compound & space group & theory & result & observed \\
\hline
CdTe (cadmium(II) telluride) & No. 181 & PBE & density 6.18 g/cm³; energy above competing phases 107 meV/atom; cohesive energy 1.94 eV/atom; states at Fermi level 0.00 per eV per atom & CdTe (F-43m): density = 5.85 g/cm³ (polycrystal, hot-pressed); CdTe (ZnS type, F-43m): cohesive energy = 99 kcal/mol (atomization enthalpy at 298 K, thermochemical cycle) \\
K$_2$NaLuF$_6$ & No. 87 & HSE06 & computed band gap 8.46 eV & - \\